InGaZnO₄ (amorphous), Zn atom (neighbours O at 1.90, 1.99 and 1.99 Å; nearest metal Zn at 2.65 Å; 1.78 Å from the defect) at an O vacancy (charge +1; the missing O was bonded to 1 Ga and 3 Zn; nearest metals Zn at 1.8 Å, Zn at 1.9 Å, Zn at 2.6 Å, Ga at 3.0 Å and In at 3.4 Å) / LAK on r2SCAN geometries (remark: not checked against measurements; a learned potential made the glass; the isotropic part lacks core polarization; this form is never the stable one in HSE06) / isotropic value of the ⁶⁷Zn hyperfine A tensor: 221 MHz / smallest-magnitude principal value of the ⁶⁷Zn hyperfine tensor: 209 MHz / ⁶⁷Zn HFC tensor principal value of intermediate magnitude: 213 MHz / principal value of A(⁶⁷Zn) with the largest magnitude: 240 MHz